Computed values

## cuprite (cuprous oxide), point defect Mn_Cu
DD-RSH-CAM results
remark: further charges may be stable
transition level above valence band (+1/0): 2.17 eV
transition level below conduction band (+1/0): 0.19 eV

## Bi₂O₂(SO₄) (C2/c, no. 15), point defect v_O, 8f site at (0.25, 0.47, 0.62)
HSE06 results
remark: further charges may be stable
transition level above valence band (+2/0): 2.50 eV
transition level below conduction band (+2/0): 1.53 eV